Computed values

Compound	Symmetry	Functional	Result
monoclinic Na<sub>5</sub>PaS<sub>5</sub>	C2/m, no. 12	r2SCAN	Na-projected mean phonon frequency 160 cm^-1; Pa-projected mean phonon frequency 113 cm^-1; S-projected mean phonon frequency 205 cm^-1
Ba3Sn2O7	I4/mmm	r2SCAN	Ba-projected mean phonon frequency 109 cm^-1; Sn-projected mean phonon frequency 217 cm^-1; O-projected mean phonon frequency 364 cm^-1
triclinic Nb<sub>2</sub>Se<sub>9</sub>	P-1, no. 2	r2SCAN+rVV10	Nb-projected mean phonon frequency 234 cm^-1; Se-projected mean phonon frequency 150 cm^-1
Cd3BeTe4	I-42m	r2SCAN+rVV10	Cd-projected mean phonon frequency 96 cm^-1; Be-projected mean phonon frequency 402 cm^-1; Te-projected mean phonon frequency 110 cm^-1
scheelite-type O<sub>4</sub>SiZr	-	r2SCAN	Zr-projected mean phonon frequency 232 cm^-1; Si-projected mean phonon frequency 554 cm^-1; O-projected mean phonon frequency 522 cm^-1
monoclinic O<sub>4</sub>ScY	Cm, no. 8	r2SCAN	Y-projected mean phonon frequency 210 cm^-1; Sc-projected mean phonon frequency 269 cm^-1; O-projected mean phonon frequency 433 cm^-1
orthorhombic AsMgSbSr<sub>2</sub>	Cmc2<sub>1</sub>, no. 36	r2SCAN+rVV10	Sr-projected mean phonon frequency 109 cm^-1; Mg-projected mean phonon frequency 222 cm^-1; Sb-projected mean phonon frequency 105 cm^-1; As-projected mean phonon frequency 133 cm^-1
In2SiS3	P-1	r2SCAN+rVV10	In-projected mean phonon frequency 55 cm^-1; Si-projected mean phonon frequency 384 cm^-1; S-projected mean phonon frequency 225 cm^-1
triclinic C<sub>8</sub>H<sub>8</sub>N<sub>2</sub>Na<sub>2</sub>O<sub>14</sub>U	P-1, no. 2	r2SCAN+U	Na-projected mean phonon frequency 174 cm^-1; U-projected mean phonon frequency 143 cm^-1; C-projected mean phonon frequency 940 cm^-1; O-projected mean phonon frequency 446 cm^-1; N-projected mean phonon frequency 755 cm^-1; H-projected mean phonon frequency 1686 cm^-1
Ag3TaSe3S	R3m	r2SCAN+rVV10	Ag-projected mean phonon frequency 88 cm^-1; Ta-projected mean phonon frequency 149 cm^-1; Se-projected mean phonon frequency 158 cm^-1; S-projected mean phonon frequency 273 cm^-1
tetragonal Bi<sub>2</sub>ClO<sub>4</sub>Tb	P4/mmm, no. 123	r2SCAN	Tb-projected mean phonon frequency 132 cm^-1; Bi-projected mean phonon frequency 115 cm^-1; O-projected mean phonon frequency 397 cm^-1; Cl-projected mean phonon frequency 116 cm^-1
orthorhombic FeO<sub>3</sub>Tm	Pnma, no. 62	r2SCAN+U	Tm-projected mean phonon frequency 129 cm^-1; Fe-projected mean phonon frequency 263 cm^-1; O-projected mean phonon frequency 426 cm^-1
cubic Co<sub>3</sub>Fe<sub>5</sub>	Im-3m, no. 229	r2SCAN	Fe-projected mean phonon frequency 239 cm^-1; Co-projected mean phonon frequency 232 cm^-1
monoclinic Cu<sub>2</sub>HgS<sub>3</sub>SiTe	Cm, no. 8	r2SCAN	Cu-projected mean phonon frequency 109 cm^-1; Hg-projected mean phonon frequency 57 cm^-1; Si-projected mean phonon frequency 356 cm^-1; Te-projected mean phonon frequency 125 cm^-1; S-projected mean phonon frequency 259 cm^-1
orthorhombic MgS<sub>3</sub>Zn<sub>2</sub>	Imm2, no. 44	r2SCAN	Mg-projected mean phonon frequency 267 cm^-1; Zn-projected mean phonon frequency 147 cm^-1; S-projected mean phonon frequency 263 cm^-1
rhombohedral ordered Mg<sub>2</sub>Sn<sub>0.5</sub>Si<sub>0.5</sub>	R-3m, no. 166	r2SCAN	Mg-projected mean phonon frequency 207 cm^-1; Sn-projected mean phonon frequency 113 cm^-1; Si-projected mean phonon frequency 228 cm^-1